Calculated properties

Within r2SCAN+rVV10, liberite (lithium beryllium silicate) is found to have an electrons' distance to the next band at their edge of 2.66 eV, a holes' least distance to the next band, among the states near their edge of 0.00 eV, a hole mass in the lightest direction of 1.89 mₑ, a hole mass in the heaviest direction of 7.59 mₑ, a distance from the holes' edge to the other spin's of 0.00 eV and a holes' distance to the next band at their edge of 0.08 eV.
β-silver metavanadate (Cm, #8) was studied in r2SCAN+rVV10, where its electrons' distance to the next band at their edge equals 0.17 eV, its holes' least distance to the next band, among the states near their edge equals 0.09 eV, its hole mass in the lightest direction equals 5.41 mₑ, its hole mass in the heaviest direction equals 11.73 mₑ, its distance from the holes' edge to the other spin's equals 0.00 eV and its holes' distance to the next band at their edge equals 0.39 eV.